| compound | method | result |
|---|---|---|
| XeIF₇(001) [I4/m]/HfO₂(010) [Pbca] heterostructure | r²SCAN+rVV10 with HSE06 band edges | band offset VBM(XeIF₇) − VBM(HfO₂) -2.43 eV; band offset CBM(XeIF₇) − CBM(HfO₂) -3.74 eV |
| V₂AlC(0001) [P6₃/mmc]/BaMg₂Sb₂(0001) [P3̄m1] stack | r²SCAN+rVV10 | shortest interatomic distance across the interface 2.80 Å; dipole-induced potential shift at the interface 1.86 eV |